First-principles data

formula; case; functional; remark; result
an N vacancy near the interface of Si3N4 on the polar faces of GaN; 1.8 Å into the amorphous Si3N4 from interface 2, the N face, (000-1), of GaN against Si3N4, total charge +2, reaction: H in the N vacancy → the vacancy + H on a nearby anion; r²SCAN + transition-state theory with a kT/h prefactor; "one path at one site in one model; not checked against measurements"; "log₁₀ of the forward reaction rate (s⁻¹) including zero-point energy at 125 °C -24.8; log₁₀ of the forward reaction rate (s⁻¹) including zero-point energy at 400 °C -9.1; base-10 logarithm of the reverse rate constant (s⁻¹) including zero-point energy at 125 °C -0.3; base-10 logarithm of the reverse rate constant (s⁻¹) including zero-point energy at 400 °C 5.3"
C DB backed by three Si atoms near the 4H-SiC(11-20)/SiO2 interface; 0.8 Å into the 4H-SiC from interface 2, total charge 0, reaction: C• + H2 → C-H + H; LC-ωPBE + transition-state theory with a kT/h prefactor; "one path at one site in one model; the same calculation in HSE06 missed its lab check"; "log₁₀ of the forward reaction rate (s⁻¹) including zero-point energy at 125 °C 1.6; log₁₀ of the forward reaction rate (s⁻¹) including zero-point energy at 400 °C 6.4; base-10 logarithm of the reverse rate constant (s⁻¹) including zero-point energy at 125 °C 2.8; base-10 logarithm of the reverse rate constant (s⁻¹) including zero-point energy at 400 °C 7.1"
regular Si-O bond near the interface of nitrided SiO2 on Si(001); 0.9 Å into the amorphous SiO2 from interface 1, total charge 0, reaction: among the atoms of Si-O + H2, a step that breaks H-H and forms Si-H and O-H; r²SCAN+rVV10 + transition-state theory with a kT/h prefactor; "one path at one site in one model; a more direct path may be much lower; a higher saddle may be missing; not checked against measurements"; "log₁₀ of the forward reaction rate (s⁻¹) including zero-point energy at 125 °C -26.8; log₁₀ of the forward reaction rate (s⁻¹) including zero-point energy at 400 °C -10.3; base-10 logarithm of the reverse rate constant (s⁻¹) including zero-point energy at 125 °C 5.5; base-10 logarithm of the reverse rate constant (s⁻¹) including zero-point energy at 400 °C 8.8"
threefold-coordinated Si atom bonded to two Si and one O, close to the interface of HfO2/SiO2 on Si(001); 0.6 Å into the Si from interface 1, the upper (001) face of Si against SiO2, total charge +1, reaction: Si-H + H in a bond of the channel → bare Si + H2; HISS + transition-state theory with a kT/h prefactor; "one path at one site in one model; the reactants have a lower arrangement; the same calculation in HSE06 missed its lab check"; "log₁₀ of the forward reaction rate (s⁻¹) including zero-point energy at 125 °C 0.8; log₁₀ of the forward reaction rate (s⁻¹) including zero-point energy at 400 °C 6.0"
O vacancy near the interface of SiO2 on Si0.75Ge0.25(001) at the in-plane lattice constant of Si; 5.7 Å into the amorphous SiO2 from interface 1, total charge 0, reaction: Si-Si + H2 → Si-H + H-Si; HSE06 + transition-state theory with a kT/h prefactor; "one path at one site in one model; not checked against measurements"; "log₁₀ of the forward reaction rate (s⁻¹) including zero-point energy at 125 °C -8.2; log₁₀ of the forward reaction rate (s⁻¹) including zero-point energy at 400 °C 0.7; base-10 logarithm of the reverse rate constant (s⁻¹) including zero-point energy at 125 °C -30.6; base-10 logarithm of the reverse rate constant (s⁻¹) including zero-point energy at 400 °C -12.6"
a regular O atom near the interface of amorphous HfO2 on amorphous In3GaZn2O8; 1.1 Å into the amorphous HfO2 from interface 1, total charge +1, reaction: O-H → H on another O, sought towards the channel's middle; r²SCAN + transition-state theory with a kT/h prefactor; "one path at one site in one model; an end point may not be fully relaxed; not checked against measurements"; "log₁₀ of the forward reaction rate (s⁻¹) including zero-point energy at 125 °C 1.2; log₁₀ of the forward reaction rate (s⁻¹) including zero-point energy at 400 °C 6.2; base-10 logarithm of the reverse rate constant (s⁻¹) including zero-point energy at 125 °C 8.6; base-10 logarithm of the reverse rate constant (s⁻¹) including zero-point energy at 400 °C 10.6"
oxygen vacancy near the a-SiO2/a-InGaZnO4 interface; 1.6 Å into the amorphous SiO2 from interface 1, total charge 0, reaction: the O vacancy + H2 → 2 H on its cations; r²SCAN+rVV10 + transition-state theory with a kT/h prefactor; "one path at one site in one model; the bonds that change differ from those named; may include a change elsewhere in the stack; not checked against measurements"; "log₁₀ of the forward reaction rate (s⁻¹) including zero-point energy at 125 °C -8.7; log₁₀ of the forward reaction rate (s⁻¹) including zero-point energy at 400 °C 0.4; base-10 logarithm of the reverse rate constant (s⁻¹) including zero-point energy at 125 °C -12.0; base-10 logarithm of the reverse rate constant (s⁻¹) including zero-point energy at 400 °C -1.6"
host-network oxygen near the interface of a-InGa3Zn2O8 covered by a-Al2O3; 1.9 Å into the amorphous Al2O3 from interface 1, total charge +1, reaction: O-H → H on another O, sought towards the channel's middle; r²SCAN + transition-state theory with a kT/h prefactor; "one path at one site in one model; may include a change elsewhere in the stack; not checked against measurements"; "log₁₀ of the forward reaction rate (s⁻¹) including zero-point energy at 125 °C 1.9; log₁₀ of the forward reaction rate (s⁻¹) including zero-point energy at 400 °C 6.6; base-10 logarithm of the reverse rate constant (s⁻¹) including zero-point energy at 125 °C 5.5; base-10 logarithm of the reverse rate constant (s⁻¹) including zero-point energy at 400 °C 8.7"